Simulation summary

Task: estimate the PBEsol ΔSCF on r2SCAN+rVV10 geometries result for an F atom (in F5Mo; bonded to Mo; F-Mo 1.88 Å; one of 4 alike) of reacted MoF6 (split into F5Mo (on N) and F (on Si)) on amorphous Si3N4 (NH2: 4.3 nm⁻², NH: 4.3 nm⁻²) (adsorbed at an areal density of 0.86/nm²) (remark: not checked against measurements; one small patch, and a learned potential made the glass; the surface is metastable, as it has a lower form; other products may be lower).
Answer: F 1s CLS vs. Mo-bonded F in gas-phase MoF6 -4.31 eV

Task: estimate the rev-vdW-DF2 result for CH3 on Si-terminated MnP-type RhSi(011), axes b < a < c (remark: this method missed its lab check).
Answer: ΔE_ads (negative for stable adsorption) -2.63 eV and energy of formation from CH4(g) and H2(g) -0.17 eV

Task: estimate the HSE06 on r2SCAN geometries result for Ga_i in a-Si:H ([H] = 10 at.%) (charge q = +1, EF − E_VBM = Eg/2, mean of the per-cell minimum-energy sites) (remark: not checked against measurements; a learned potential made the glass).
Answer: solution energy relative to a free Ga atom -2.55 eV

Task: estimate the transition-state theory on optB88-vdW//r2SCAN+rVV10 result for the reaction Ru(dmbd)(CO)3 → Ru(CO)3* + dmbd* (Ru(dmbd)(CO)3 = tricarbonyl(2,3-dimethylbutadiene)ruthenium) on clean (111) surface of platinum (surface cell area 1.07 nm², p = 10 Pa) (remark: r2SCAN+rVV10 missed its lab check on sticking probabilities; its electronic state is in doubt; no saddle was found; the adsorbed molecule has a nearly broken bond; the product can fall back, so it assumes a further step that takes 1 s; with estimated vibrations).
Answer: log10 of net reaction events per site per second at 150 °C, disregarding competing reactions -9.5, log10 of net reaction events per site per second at 250 °C, disregarding competing reactions -7.7, log10 of net reaction events per site per second at 350 °C, disregarding competing reactions -6.4 and log10 of net reaction events per site per second at 450 °C, disregarding competing reactions -5.6

Q: What does HSE06 ΔSCF on r2SCAN+rVV10 geometries give for a surface Sn atom (bonded to 5 O, and to Cl of the adsorbate; 1.3 Å below the adsorbate-free surface's top heavy atom; one of 2 alike) beside the adsorbed product of the step MoO2Cl2 → MoO2Cl* + Cl* on pristine rutile SnO2(110) (adsorbed at an areal density of 0.78/nm²) (remark: its lab check passed, but had no case like this; the product may have lower forms)?
A: The Sn 3d5/2 CLS relative to the substrate component is 0.19 eV.

Q: What does r²SCAN give for Sr-substituted polar orthorhombic HfO2 with Sr on 6.25% of cation sites and 3.12% of the O sites vacant to compensate it (fully relaxed, single Hf30Sr2O62 SQS)?
A: The mean static dielectric constant at fixed strain is 22.0, the εaa(0) at fixed strain, a being the long axis is 20.3, the static relative permittivity εr along the b axis at constant strain is 22.4 and the static dielectric constant parallel to the polarization axis c at constant strain is 23.2.

Task: estimate the PBE0-D3(BJ)//ωB97X-D3(BJ) result for the gas-phase dissociation EtCOMe → CH3CHC(O)CH3 + H (parent molecule: 2-butanone) (remark: not checked against measurements).
Answer: BDE at 0 K 3.65 eV

Q: What does transition-state theory on rev-vdW-DF2//r2SCAN+rVV10 give for the reaction [C5H7O2]* + HfCp2Me2 → Me* + [C5H7O2]Hf(C5H5)2Me* (HfCp2Me2 = bis(cyclopentadienyl)dimethylhafnium) at a full inhibitor layer of acetylacetone (enol) (bound by Hacac + OH* → C5H7O2* + H2O; 3.3 per nm²) on amorphous HfO2 with 6.7 OH per nm² (1.19 nm² cell, gas at 10 Pa) (remark: not checked against measurements; a higher saddle may lie on the way; an unconfirmed saddle; one patch of a glass that a learned potential made; with estimated vibrations)?
A: The Arrhenius activation energy of the reaction from the adsorbed state at 250 °C is 1.81 eV, the common logarithm of the forward reaction rate coefficient (per second, from the adsorbed state) at 250 °C is -6.2 and the log10 of forward reaction events per site per second at 250 °C, disregarding the reverse reaction is -15.5.

Q: What does scalar-relativistic CCSD(T) give for a pair of neutral Fe and Te atoms in vacuum (lowest electronic state found, head-on collision, vs. center-of-mass energy) (remark: not checked against measurements)?
A: The turning-point distance for a collision energy of 1 eV is 1.861 Å, the turning-point distance for a collision energy of 3 eV is 1.773 Å, the turning-point distance for a collision energy of 10 eV is 1.602 Å, the turning-point distance for a collision energy of 30 eV is 1.385 Å, the turning-point distance for a collision energy of 300 eV is 0.864 Å and the turning-point distance for a collision energy of 1000 eV is 0.619 Å.

Task: estimate the HSE result for the vacancy-vacancy pair (V_{As}–V_{Ga}) in GaAs (charge +1, spin 1/2, about Cs symmetry, nucleus: Ga with 4 As at 2.44 to 2.50 Å, 5.91 Å from the atom with the most spin, mean of 2 alike) (remark: sensitive to the k-mesh).
Answer: site spin magnetisation (Voronoi-cell integration) 0.021 electrons, atomic s spin population ρs (PAW sphere) 0.003 electrons, net p-electron spin within the atom's projector augmented-wave sphere 0.015 electrons and d-projected spin magnetization within the atom's PAW sphere 0.002 electrons

Q: What does r²SCAN give for the bcc V(110) / fcc Cu(111) junction (listed from the bottom up, matched at 5:6 surface cells, strained by up to 1.9%, each crystal's close-packed rows turned from the last one's by 19°) (remark: this method missed its lab check; an idealized interface)?
A: The W_adh, Cu on V is 3.39 J m-2.

Task: estimate the CCSD(T)//ωB97X-D3(BJ) result for the vapor-phase elimination of atomic Cl from MgClBr to give MgBr (remark: not checked against measurements).
Answer: BDE at 0 K 4.72 eV